Simulation summary

At the HISS level, NiO2F2 in P-1 (uniaxial [010] strain of +2.4%) shows a theoretical band gap of 2.6 eV. At the DFT-LDA level, ScAgNa2Cl6 in R-3 shows an orientationally averaged effective hole mass (harmonic average) of 1.336 m0 and an excess enthalpy over a mechanical mixture of R-3 Na3ScCl6 and R-3 Ag3ScCl6 of 1.142 meV atom⁻¹. According to r2SCAN meta-GGA, Pb2ZrNbO6 in R3m has an atomic volume of 14 Å^3/atom. According to MN15-L, ZnAg2SiTe4 in I-42m has an orientationally averaged effective hole mass (harmonic average) of 0.223 m0. At the DFT (PBEsol) level, SnCdAgCuS4 in I-4 shows an atomic volume of 22 Å^3/atom. At the DFT (PBEsol) level, MgBa2H6 in Fm-3m shows an εs of 14. According to SCAN+rVV10, RhNaF6 in R-3 (remark: doubtful: it includes the strain energy of another functional's geometry) has a formation energy from the elements of -2.0 eV/atom. According to SCAN, BiTiS2 in P-6m2 (sheared by +3.6% between the [11-20] and [0001] axes) (remark: doubtful) has a mean Fermi speed of 7.280 10⁵ m/s. At the MACE-MPA-0 (machine-learned potential) level, GaGeBi in R-3m shows a formation energy from the elements of 0.1 eV/atom. According to LDA+SOC, Co2Zn2Ge in P-3m1 (remark: doubtful: the average over energy may be far from the value at the Fermi level itself, and can even change the other way) has a D(E) averaged from about 0.2 eV below to about 0.2 eV above EF of 0.620 states/eV per atom. At the G0W0+BSE level, NaK2RbBr4 in P2/m shows a 589 nm refractive index with excitonic contributions included of 1.678. According to AM05, CuPd2Zr in I4/mmm has a D(E) averaged from about 0.2 eV below to about 0.2 eV above EF of 0.387 states/eV per atom and a mean Fermi speed of 5.208 10⁵ m/s.